Q: What does HSE06 on r2SCAN geometries give for a Ga atom (bonded to 4 O; 2.76 Å from the defect) at an O vacancy holding one H (charge +1; as H on metal; the missing O was bonded to 3 Ga; nearest metals Ga at 1.6 Å, Ga at 2.1 Å, Ga at 2.7 Å, Ga at 2.8 Å and In at 3.3 Å) in InGaZnO4 quenched into the amorphous state at 3 K ps⁻¹ (remark: such values missed their lab check; a learned potential made the glass; includes a lasting rearrangement of the glass)?
A: The ⁷¹Ga quadrupolar coupling constant C_Q is 14.7 MHz.